Simulation summary

Calculations on Ru3Pd3Al4Ga2 (#12) with DFT-PBEsol yield a DOS within ~0.4 eV of EF of 0.248 states/eV per atom and a mixing energy relative to RuPdGa2 and RuPdAl2 in the P4/mmm structure of -0.046 meV atom⁻¹.